| Crystal | Symmetry | Case | Method | Remark | Result | measured |
|---|---|---|---|---|---|---|
| Sc$_{3}$InAlN$_{5}$ | I4mm, #107 | (110) facet, thickness t = 4.5 Å | PBE | doubtful: it includes the strain energy of another functional's geometry | surface energy γ 1.0 J m⁻² | - |
| BeAgGaS$_{3}$ | P$\bar{1}$, #2 | (100) facet, thickness t = 14.6 Å | LDA | - | mean NN distance 2.168 Å; height difference between the highest and lowest nuclei in the film 16.63 Å; shortest nearest-neighbor distance 1.968 Å | - |
| Li$_{4}$SiGeO$_{6}$ | Cm, #8 | - | MACE-MPA-0 (machine-learned potential) | - | B$_{0}$ 75 GPa | - |
| RuAl | R$\bar{3}$m, #166 | neutral ruthenium vacancy ($\mathrm{V_{Ru}}$), (111) biaxial strain ε = +1%, 32-atom cell, Ru-rich limit | revPBE | doubtful: it includes the strain energy of another functional's geometry | formation enthalpy 1.6 eV | - |
| La$_{2}$Sb | I4/mmm, #139 | (100) facet, thickness t = 9.3 Å | PBE | - | calculated bandgap energy 0.0 eV | bulk La2Sb (I4/mmm): band gap 0 eV (a metal, no gap) |
| α-cristobalite SiO2 | P41212 | (001) surface, 12.4 Å film | r2SCAN+D4 | - | calculated bandgap energy 4.2 eV | bulk SiO2 (phase not stated): band gap 9.0 eV (indirect) |
| InSn$_{3}$ | I4/mmm, #139 | - | PBE | - | crystal density 7.015 g/cm^3; mean NN distance 3.351 Å; a-axis lattice constant 4.995 Å; c-axis lattice parameter 8.937 Å; average distance between In and its 12 nearest neighbours 3.411 Å; average distance between Sn and its 12 nearest neighbours 3.411 Å | - |
| Ba2ZrTiO6 | P4/mmm | - | SevenNet-0 (machine-learned potential) | - | mean atomic volume 14 Å3/atom | - |
| HfSeTe | P3m1, #156 | ultrathin sheet, 3-layer-thick film | vdW-DF-cx | doubtful | work function 5.0 eV | - |
| Cu2Sb-type MnAlGe | P4/nmm, #129 | (001) facet, thickness t = 17.5 Å | PW91 | doubtful: it includes the strain energy of another functional's geometry | surface energy γ 1.2 J m⁻² | - |
| Rb$_{2}$CaH$_{4}$ | I4/mmm, #139 | (001) facet, thickness t = 7.3 Å | WC | - | calculated E$_{g}$^dir 2.996 eV | - |
| Ge$_{4}$SSe$_{3}$ | Pm, #6 | - | r2SCAN+rVV10 | - | orientationally averaged effective hole mass (harmonic average) 1.226 mₑ | - |